{"compound": "C8H6Br4", "space_group": "P-1", "method": "PBE0", "calculated E_gap [eV]": 4.7}